DFT results

* CuAl2-type NiTa₂: DFT (LDA) DOS within ~0.4 eV of E_F 0.935 states/eV per atom